We ran RPBE//r2SCAN+rVV10 on the reaction C4H9* + H2 → C4H10 + H* at a full inhibitor layer of butanethiol (bound by BuSH → C4H9* + S* + ½ H2; 2.7 per nm²) on bare W(110) surface (1.48 nm² cell) (remark: r2SCAN+rVV10 missed its lab check on layers' densities and losses) and found that its reaction energy to the adsorbed products, relative to the separated reactants is -1.10 eV, its ΔEr for non-interacting reactants going to non-interacting products is -1.53 eV and its energy required to desorb the gaseous product is -0.43 eV.
We ran HSE06 on r2SCAN geometries on an O atom (bonded to 3 Ga; 2.81 Å from the defect) at an O vacancy holding one H (charge +1; as H on metal; the missing O was bonded to 1 In, 1 Ga and 2 Zn; nearest metals Ga at 1.9 Å, Zn at 2.0 Å, In at 2.3 Å, Zn at 2.6 Å and Ga at 3.5 Å) in low-density a-InGaZnO₄ (ρ = 5.53 g/cm³) (remark: such values missed their lab check; a learned potential made the glass) and found that its nuclear quadrupole coupling constant C_Q of ¹⁷O is 4.97 MHz.
We ran one-shot HSE06 on r2SCAN+rVV10 orbitals and geometries on a T-phase (P42/nmc) ZrO₂ (110) film with 6 layers of metal ions and vacuum on both sides (indexed on a 3.6 × 3.6 × 5.2 Å cell, with 2 HCl taken up on each face per 26 Å² cell) (remark: this method missed its lab check; it may have no barrier to the lower form; sensitive to the arrangement of H; only metastable; the k-mesh can miss a band edge) and found that its IP (bulk VBM, average of both sides) is 9.69 eV.
When interstitial Si in wurtzite zinc monoxide (space group P6₃mc, no. 186) (with the pure elements as reservoirs) is calculated with r2SCAN with HSE06 band edges (remark: a lower state may be missing; an unsure finite-size correction; not checked against measurements), the formation energy (EF = Eg/2) is -1.64 eV and the thermodynamically stable charge state at EF = E_VBM + Eg/2 is 4 e.
We ran r2SCAN-D4//ωB97X-D3(BJ) on the gas-phase dissociative electron attachment e⁻ + Ru(C6H6)(cod) → Ru(C6H6)⁻ + cod (cod: 1,5-cyclooctadiene) (remark: not checked against measurements) and found that its thermodynamic threshold energy at 0 K is 3.19 eV.
We ran r2SCAN ΔSCF on r2SCAN+rVV10 geometries on a Cl atom (in Cl4Mo; bonded to Mo, and to 2 Cu of the surface; one of 2 alike) of the adsorbed product of the step MoCl5 → MoCl4* + Cl* on pristine Cu(111) (coverage 1.14 per nm²) (remark: its lab check passed, but had no case like this; the product may have lower forms) and found that its BE(Cl 2p3/2) relative to the Fermi edge with single-line experimental calibration is 198.46 eV.
When interstitial O adjacent to a substitutional Se dopant in elemental silicon-I (charge +2, Cs symmetry, local vibrational mode: the 2nd highest of 2, mostly of atoms other than the defect's O) is calculated with r²SCAN, the vibrational frequency in the harmonic approximation is 638 cm⁻¹, the harmonic vibrational frequency (64-site supercell, single k-point) is 648 cm⁻¹ and the harmonic wavenumber after ¹⁶O → ¹⁸O isotopic substitution of the defect's oxygen is 635 cm⁻¹.
We ran LAK on r2SCAN geometries on an In atom (bonded to 6 O; 3.69 Å from the defect) at interstitial H (charge -1; as H on metal; nearest metals Ga at 1.5 Å, In at 1.9 Å, In at 3.1 Å, Ga at 3.2 Å and Ga at 3.2 Å) in amorphous In-Ga-O with In:Ga = 1:1 (remark: such values missed their lab check, which had only other elements; a learned potential made the glass; usually not the lowest form at this charge; the sign means little, as η is near 1) and found that its nuclear quadrupole interaction constant C_Q(¹¹⁵In) is -200 MHz.